DFT results

Crystal & Space group & Method & Elastic Debye temperature [K] \\
\hline
CdBeHg2Te4 & I-42m & PET-MAD-S 1.6 (machine-learned potential) & 171.2 \\
Ba$_{2}$AuCu & No. 160 & GGA-PBEsol & 116.8 \\
ordered Cs$_{0.25}$Li$_{0.75}$Ta$_{0.75}$Nb$_{0.25}$S$_{3}$ & No. 148 & MACE-MPA-0 (machine-learned potential) & 319.1 \\
YAuAgIn & Imm2 & GGA-PBEsol & 197.7 \\
ordered Cs$_{0.5}$Rb$_{0.5}$Ag$_{3}$Te$_{2}$ & No. 12 & HISS & 103.3 \\
SrS$_{6}$ & No. 15 & MACE-MPA-0 (machine-learned potential) & 163.6 \\
RuFeP$_{4}$ & No. 10 & GGA-PBEsol & 712.6 \\
SrPbZr$_{3}$O$_{8}$ & No. 8 & r²SCAN & 363.0 \\